First-principles data

vanadium gallium nitride V3Ga2N2 in P-6m2, #187 by r²SCAN → shear modulus 102 GPa, elastic modulus 250 GPa